{"compound": "BaCa2Ti3O9", "space_group": "Cmmm", "system": "ε_biax = +1.5% in the (100) plane, all other strains zero", "method": "rigid-ion Morse (force field)", "energy relative to the unstrained cell [meV/atom]": 6.602, "mean in-plane stress, positive in tension [GPa]": 5.743}